Simulation summary

compound, space group, system, method, remark, result
Sc3SrAs3, "R3m, rhombohedral", -, r2SCAN meta-GGA, the magnetic order is undecided, net magnetic moment μ 0.04 μB/atom
CuNi2C2, "R-3m, rhombohedral", -, r2SCAN meta-GGA, the magnetic order is undecided, maximum local moment m_max 0.83 μB; magnetisation μ0M 0.00 T; spin polarization ratio at the Fermi energy (absolute value) 0.00 %; energy of the lowest non-ferromagnetic order relative to the ferromagnetic state -1 meV per magnetic atom
PuBiO4, "R-3m, rhombohedral", -, HSE06 hybrid DFT, -, E (HSE06) 173 GPa; shear modulus (HSE06) 64 GPa; HSE06 bulk modulus 189 GPa; characteristic acoustic impedance 54.6 MRayl
MnN2H4SO4, "Pccn, orthorhombic", (101) surface plane, r2SCAN meta-GGA, -, specific surface energy 0.44 J/m²
BaBiSbSe2, P21/m, no spin, r2SCAN meta-GGA, -, mean atomic volume 33.5 Å³/atom
Ru3Ge, "P6_3/mmc, hexagonal", -, r2SCAN meta-GGA, -, density 11.28 g/cm3; decomposition energy (negative if stable) 265 meV per atom; cohesive energy of the solid 5.56 eV per atom; density of states at the Fermi level 0.92 per eV per atom
Cu4CaO3, "Pmmm, orthorhombic", -, r2SCAN meta-GGA, -, E_f -1.11 eV per atom
LuYCo2C2, P42/mcm, -, "PBEsol+DMFT at 600 K with a fixed double counting, paramagnetic", -, "paramagnetic DMFT band gap 0.0 eV; mass enhancement m*/m from DFT+DMFT 2.18; linear specific-heat coefficient γ (DMFT, per f.u.) 36.4 mJ/(mol K²); largest unscreened (instantaneous) local moment along one axis within DMFT 1.54 μB; maximum single-axis long-lived local moment of the paramagnetic phase from DMFT 0.66 μB"
Y2FeSn4, Amm2, -, r2SCAN meta-GGA, -, mean atomic volume 24.4 Å³/atom
Mg2Al2O5, C2/m, -, r2SCAN meta-GGA, -, E_f -3.16 eV per atom
Ir2FeMn3, "Amm2, orthorhombic", -, r2SCAN meta-GGA, -, E_f -0.30 eV per atom
Mg2SrGe, "P4_2/mmc, tetragonal", -, r2SCAN meta-GGA, -, theoretical E_gap 0.00 eV
FeTaB, "P-62m, hexagonal", -, r2SCAN meta-GGA, -, maximum local moment m_max 1.64 μB; magnetisation μ0M 0.12 T; spin polarization ratio at the Fermi energy (absolute value) 28 %; energy of the lowest non-ferromagnetic order relative to the ferromagnetic state -107 meV per magnetic atom
Cr2CsF6, "Imma, orthorhombic", -, r2SCAN meta-GGA, -, net magnetic moment μ 0.78 μB/atom
Ni3CoScAs4, "Pm, monoclinic", -, r²SCAN+rVV10, -, density 7.16 g/cm3; decomposition energy (negative if stable) 90 meV per atom; cohesive energy of the solid 4.52 eV per atom; density of states at the Fermi level 0.53 per eV per atom
TcMn2B, Cmcm, -, r2SCAN meta-GGA, -, density 8.23 g/cm3; decomposition energy (negative if stable) -13 meV per atom; density of states at the Fermi level 0.30 per eV per atom
Fe3(PO4)(OH)6·3H2O, R3m, bands: r2scan, constrained RPA (on r²SCAN's bands without spin), -, U_cRPA (frontier d bands) 5.0 eV; Hund's exchange JH of the frontier d bands from constrained RPA 0.50 eV; U/W for the frontier d manifold in the constrained random-phase approximation 1.15; energy cost of moving an electron between two ions divided by the hopping broadening of its orbitals 3.45
NiLaKN2, "Pmmn, orthorhombic", -, r2SCAN meta-GGA, -, mean atomic volume 20.7 Å³/atom
TiGaO3, "Pbca, orthorhombic", -, r²SCAN+U, -, density 4.60 g/cm3; decomposition energy (negative if stable) 22 meV per atom
MnRu4AlB2, R-3m, -, r2SCAN meta-GGA, -, E_f -0.23 eV per atom
CrCo2Si, "Fm-3m, cubic", "double counting: fixed, bands: pbesol, kelvin: 600", PBEsol+DMFT at 600 K with a fixed double counting, -, "minimum of the magnetic-ion character at the VBM and at the CBM (DMFT, 0 if gapless or if the gap is set by a wide band) 0.00 %"
SnOHBr, "P3_1, trigonal", -, r²SCAN+rVV10, -, mean atomic volume 23.4 Å³/atom
AgCrGe2, "P4/mmm, tetragonal", -, r2SCAN meta-GGA, -, mean atomic volume 16.3 Å³/atom
HfMg3O5, "P6_3/mmc, hexagonal", -, r2SCAN meta-GGA, -, E_f -2.95 eV per atom
MgSc3GeN5, Pm, -, r2SCAN meta-GGA, -, density 4.34 g/cm3; decomposition energy (negative if stable) 64 meV per atom; cohesive energy of the solid 5.70 eV per atom; density of states at the Fermi level 0.03 per eV per atom
Zr4Ta17Mn16, I4/mmm, -, r2SCAN meta-GGA, -, density 12.69 g/cm3; decomposition energy (negative if stable) 19 meV per atom; cohesive energy of the solid 5.76 eV per atom; density of states at the Fermi level 0.33 per eV per atom
Cu2SiO5, "P-1, triclinic", -, r2SCAN meta-GGA, -, mean atomic volume 11.5 Å³/atom
VTa2N5, "C2/m, monoclinic", -, r2SCAN meta-GGA, -, mean atomic volume 12.2 Å³/atom
InCr2Si, "Amm2, orthorhombic", -, r2SCAN meta-GGA, the magnetic order is undecided, net magnetic moment μ 0.46 μB/atom
Y2Zr2O7 (yttrium zirconate), "P-1, triclinic", (02-1) surface plane, r2SCAN meta-GGA, -, specific surface energy 1.10 J/m²
SnZnCaN2, "R3m, rhombohedral", -, r2SCAN meta-GGA, -, mean atomic volume 15.0 Å³/atom
InZnPTe, "R3m, rhombohedral", -, r²SCAN+rVV10, -, net magnetic moment μ 0.00 μB/atom